First-principles data

reaction Ir(MeCp)(chd)* → Ir(cyclo[C(CH2)CHCHCHCH])(chd)* + H* on Ir(211), chd: 1,3-cyclohexadiene by optB88-vdW//rev-vdW-DF2 (remark: the same calculation in rev-vdW-DF2 missed its lab check; an adsorbate's ring lies on the surface, and has nearly left its metal) -> activation energy from the adsorbed reactant 1.57 eV